{"formula": "gaseous PtF2⁻", "case": "doublet, anion of: platinum difluoride", "xc": "ωB97X-D3(BJ)", "Pt–F distance (center to ligand) [Å]": 1.940, "F–Pt–F angle [°]": 180}
{"formula": "the gas-phase ligand exchange PtF6 + Al(CH3)3 → Pt(CH3)F5 + Al(CH3)2F", "xc": "ωB97X-D3(BJ)", "length of the first reactant's platinum–fluorine bond undergoing reaction [Å]": 1.82, "BO_Mayer(Pt–F) of the reacting bond in reactant 1": 0.93, "first reactant's Hirshfeld charge on platinum [e]": 1.05, "separation between the Al and C atoms of the second reactant's reacting bond [Å]": 1.96, "Mayer bond order (MBO) of the reactive Al–C bond in the second reactant": 1.05, "Hirshfeld charge of the aluminum atom in the second reactant [e]": 0.59}